Computed values

Calculations on BaCaBeN2 (barium calcium beryllium nitride) [Cmcm, No. 63] with LAK (remark: doubtful: the cell and its end members may not have kept one structure) yield an energy of mixing from Ba2BeN2 and Ca2BeN2 in the I4/mmm structure of 97.48 meV/atom.